Simulation summary

compound & symmetry & method & calculated energy gap [eV] \\
\hline
palladium cobalt nickel germanide Pd$_2$CoNiGe$_2$ & P$\bar{4}$m2 & DFT (LDA) & 0.00 \\